Computed values

DFT-r2SCAN predicts that monoclinic Ba<sub>3</sub>Cu<sub>4</sub>Al<sub>2</sub> (C2/m) has an unscreened free-electron (Drude) plasma energy of 3.05 eV, a lowest bare plasma energy over all polarisations of 1.56 eV, a ħω of the lowest plasmon of 9.07 eV, a plasmonic quality factor −ε<sub>1</sub>/ε<sub>2</sub> at 633 nm of 0.46, a fraction of incident sunlight absorbed by an opaque specimen of 40 % and a visible light transmittance of a 10 nm film of 39 %.
DFT-r2SCAN predicts that α-CsHF<sub>2</sub> (I4/mcm) has a modulus of elasticity in shear of 7.6 GPa, an E of 20.5 GPa, a Poisson's ratio of 0.35, a crystal density of 3.91 g/cc, an inverse volume compressibility of 22.9 GPa and a universal elastic anisotropy index of 0.91. Measurements on it find a density of 3.86 g/cm³.
DFT-r2SCAN gives InAlO3 (P63/mmc) a modulus of elasticity in shear of 98.8 GPa, an E of 256 GPa, a Poisson's ratio of 0.29, a crystal density of 5.80 g/cc, an inverse volume compressibility of 208 GPa and a universal elastic anisotropy index of 0.22.
DFT-r2SCAN gives YTiRuSi2 (I-4m2) (remark: metallic, and in good metals electrons carry most of the heat) a ratio of bulk to shear moduli (K/G) of 2.41, a longitudinal acoustic velocity of 6.29 km s⁻¹, a transverse wave speed c<sub>T</sub> of 3.25 km s⁻¹, a mean sound velocity v<sub>m</sub> of 3.64 km s⁻¹, a θ<sub>D</sub> of 420 K and a κ<sub>L</sub>,min of 1.1 W/m-K.
r2SCAN+rVV10 shifted to the HSE06 gap gives tetragonal KAgSe (P4/nmm) an ordinary refractive index at 589 nm of 2.49 and a refractive index along the c axis at 589 nm of 2.69.
r2SCAN + SOC predicts that KNa5Br6 (C2/m) has a r²SCAN bandgap including SOC of 4.83 eV.
DFT-r2SCAN gives tetragonal Y<sub>2</sub>Cu<sub>2</sub>O<sub>2</sub>TeSe (P4mm) a splitting of the top two valence bands of 0.00 eV.
DFT-HSE06 predicts that VBr2 (R-3m) has a calculated minimum direct band gap of 4.01 eV.
DFT-r2SCAN predicts that rhombohedral Rb<sub>2</sub>Hf<sub>3</sub>OF<sub>12</sub> (R-3m) has a 2p-projected electron count per F site in the occupied bands of 5.6 and an occupied F 2p band centre relative to the VBM of -2.15 eV.
DFT-r2SCAN predicts that tetragonal Ti<sub>5</sub>Zn<sub>3</sub> (P4/mmm) has a magnetisation μ<sub>0M</sub> of 0.062 T and a spin polarisation at the Fermi level of -15 %.
DFT-r2SCAN gives Na3FeSe3 (P21/c) an EFG V<sub>zz</sub> (Fe) of 2.75 ×10²¹ V/m² and a η<sub>Q</sub>(Fe) of 0.41.
DFT-HSE06 gives Ac2O2S (P-3m1) a calculated minimum direct band gap of 4.23 eV, a calculated E<sub>g</sub>^SOC of 4.01 eV and a calculated minimum direct band gap with spin-orbit coupling of 4.15 eV.
r2SCAN+rVV10 gives monoclinic C<sub>4</sub>H<sub>10</sub>CuN<sub>12</sub> (P2<sub>1</sub>/c) an elastic constant C<sub>11</sub> of 55.5 GPa, an elastic constant C<sub>12</sub> of 16.3 GPa, an elastic constant C<sub>13</sub> of 19.4 GPa, an elastic constant C<sub>22</sub> of 50.7 GPa, an elastic constant C<sub>23</sub> of 19.9 GPa and an elastic constant C<sub>33</sub> of 29.1 GPa.
r2SCAN+U gives trigonal NaBiMnF<sub>6</sub> (P-31c) an average electron effective mass of 0.90 mₑ.
DFT-r2SCAN gives Sc2NiPt9 (P4/mmm) a volume of 15 A^3/atom.
r2SCAN+rVV10 predicts that orthorhombic La<sub>2</sub>ZnSe (Cmcm) has a partial DOS of La 5d states at E<sub>F</sub> per eV and La atom of 0.76, a partial DOS of La 4f states at E<sub>F</sub> per eV and La atom of 0.10, a partial DOS of Zn 3d states at E<sub>F</sub> per eV and Zn atom of 0.010 and a partial DOS of Se 4p states at E<sub>F</sub> per eV and Se atom of 0.055.
DFT-r2SCAN gives Ca4Ga3Al (Pmm2) (remark: metallic, and in good metals electrons carry most of the heat) a ratio of bulk to shear moduli (K/G) of 1.40, a longitudinal acoustic velocity of 4.82 km s⁻¹, a transverse wave speed c<sub>T</sub> of 2.92 km s⁻¹, a mean sound velocity v<sub>m</sub> of 3.23 km s⁻¹, a θ<sub>D</sub> of 323 K and a κ<sub>L</sub>,min of 0.67 W/m-K.
DFT-HSE06 gives cubic Y<sub>2</sub>Pd<sub>2</sub>O<sub>7</sub> (Fd-3m) a calculated VBM–CBM gap of 2.7 eV.
DFT-r2SCAN predicts that orthorhombic Fe<sub>3</sub>Si (Immm) has a ⟨V<sub>Bader</sub>⟩(Fe) of 10.9 Å³ and a ⟨V<sub>Bader</sub>⟩(Si) of 13.1 Å³.
DFT-r2SCAN gives rhombohedral MnCu<sub>8</sub>Zn<sub>6</sub> (R-3) a NN Cu–Cu separation of 2.45 Å, a distance between the nearest copper and zinc atoms of 2.46 Å and a distance between the nearest manganese and copper atoms of 2.59 Å.
DFT-r2SCAN predicts that rhombohedral Y<sub>2</sub>NS (R-3m) has a spectral position of the reflectivity minimum of 480 nm and a reflectivity at the dip of 7 %.
DFT-r2SCAN gives tetragonal CeFeSiN (P4/nmm) a Ce magnetic moment of 0.74 Bohr magnetons, a Fe magnetic moment of 2.26 Bohr magnetons, a Si magnetic moment of -0.04 Bohr magnetons and a N magnetic moment of -0.05 Bohr magnetons.
DFT-r2SCAN gives YIrSbO (P4/nmm) a hyperbolic bandwidth of 0.43 eV and a mean imaginary part of the interband dielectric function from 800 to 2500 nm of 5.0.
DFT-r2SCAN gives orthorhombic PbCdZnO<sub>4</sub> (Imma) a convex hull distance ΔE<sub>hull</sub> of 58 meV/atom, a cohesive energy of 3.60 eV/atom, a crystal density of 7.91 g/cc and a DFT+SOC formation energy of -1.176 eV/atom.
DFT-r2SCAN predicts that tetragonal Ag<sub>12</sub>Al<sub>3</sub>Sn (P4/mmm) has an avg. Bader charge (Ag) of -0.27 e, an avg. Bader charge (Al) of 1.00 e and an avg. Bader charge (Sn) of 0.26 e.
DFT-r2SCAN gives rhombohedral Pb<sub>4</sub>ScSb<sub>3</sub>O<sub>13</sub> (R3m) an avg. Bader charge (Pb) of 1.39 e, an avg. Bader charge (Sc) of 2.15 e, an avg. Bader charge (Sb) of 3.10 e and an avg. Bader charge (O) of -1.31 e.
DFT-r2SCAN gives triclinic Na<sub>2</sub>PdIrF<sub>8</sub> (P-1) a 4d-projected electron count per Pd site in the occupied bands of 8.4, an occupied Pd 4d band centre relative to the VBM of -1.12 eV, a 5d-projected electron count per Ir site in the occupied bands of 6.4, an occupied Ir 5d band centre relative to the VBM of -3.52 eV, a 2p-projected electron count per F site in the occupied bands of 5.6 and an occupied F 2p band centre relative to the VBM of -4.60 eV.
DFT-r2SCAN gives rhombohedral Li<sub>3</sub>Er<sub>3</sub>SnS<sub>8</sub> (R-3m) an effective mass of electrons in the (001) plane of 0.26 mₑ and a c-axis electron effective mass of 0.73 mₑ.
DFT-r2SCAN predicts that tetragonal Ca<sub>2</sub>CoNi<sub>3</sub>Ge<sub>4</sub> (P-4m2) (remark: metallic, and in good metals electrons carry most of the heat) has a ratio of bulk to shear moduli (K/G) of 2.12, a longitudinal acoustic velocity of 5.20 km s⁻¹, a transverse wave speed c<sub>T</sub> of 2.80 km s⁻¹, a mean sound velocity v<sub>m</sub> of 3.12 km s⁻¹, a θ<sub>D</sub> of 368 K and a κ<sub>L</sub>,min of 0.94 W/m-K.
DFT-r2SCAN predicts that cubic CoIrGaAl (F-43m) has an imaginary dielectric function ε<sub>2</sub> (interband only) at 3 eV of 11 and an imaginary dielectric function ε<sub>2</sub> (interband only) at 5 eV of 6.6.
r2SCAN+U predicts that cubic K<sub>2</sub>CaVF<sub>6</sub> (Fm-3m) has an energy separation to the next valence band of the same spin of 0.00 eV.
r2SCAN+rVV10 gives tetragonal NaAc<sub>5</sub>S<sub>8</sub> (I-4) a distance between the nearest actinium and sulfur atoms of 3.00 Å and a distance between the nearest sodium and sulfur atoms of 3.02 Å.